Formula; Space group; Case; Functional; Remark; Result
PtIrMnTi; Pmmm; -; PBEsol; -; "density of states within about 0.2 eV of the Fermi level 0.880 states/eV per atom; mean Fermi velocity 3.717 10⁵ m/s; spin polarisation near the Fermi level -29.07 %; largest spin moment on one atom 2.567 μB; orbital moment of the most magnetic element 0.069 μB; shear modulus (Hill average) 123.2 GPa"
In2S2Te; R3m; -2.25% uniaxial strain along [0001], other dimensions held; rev-vdW-DF2; -; "density of states within about 0.2 eV of the Fermi level 0.279 states/eV per atom; energy relative to the unstrained cell 1.847 meV/atom; uniaxial stress, positive in tension -0.997 GPa"
antiperovskite InSc3N; Pm-3m; at 1.5 GPa; r²SCAN; -; density of states within about 0.2 eV of the Fermi level 0.472 states/eV per atom
Cu4BeS5; R3m; +1% biaxial strain in the (11-20) plane; TM; -; density of states within about 0.2 eV of the Fermi level 0.656 states/eV per atom
Cu2LuMg; Fm-3m; -; r²SCAN-L; -; "density of states within about 0.2 eV of the Fermi level 0.661 states/eV per atom; mean Fermi velocity 5.468 10⁵ m/s"
Sn2ZnNiU2; P-6m2; +3% biaxial strain in the (0001) plane; PBEsol; -; "density of states within about 0.2 eV of the Fermi level 1.323 states/eV per atom; spin polarisation near the Fermi level 29.09 %; energy relative to the unstrained cell 15.79 meV/atom; mean in-plane stress, positive in tension 4.867 GPa"
Al3Cu2Pd; P4/mmm; +1.6% biaxial strain in the (001) plane; HSE12; -; density of states within about 0.2 eV of the Fermi level 0.169 states/eV per atom
CrNi6Al; P4/mmm; on the lattice of CrNi6Sn; AM05; -; "density of states within about 0.2 eV of the Fermi level 1.027 states/eV per atom; spin polarisation near the Fermi level 58.07 %"
Sn3O; P4/mmm; -; r²SCAN; doubtful; "density of states within about 0.2 eV of the Fermi level 0.358 states/eV per atom; mean Fermi velocity 9.146 10⁵ m/s"
Zn2Rh4TiMg; P4/mmm; +2.4% shear strain between [100] and [001]; MGGAC; -; density of states within about 0.2 eV of the Fermi level 0.351 states/eV per atom
ordered Ta0.2Nb0.8W; P4/mmm; -; HSE06; -; density of states within about 0.2 eV of the Fermi level 0.599 states/eV per atom
Ta4Pt5Pd; P4/mmm; -; PBEsol; -; density of states within about 0.2 eV of the Fermi level 0.626 states/eV per atom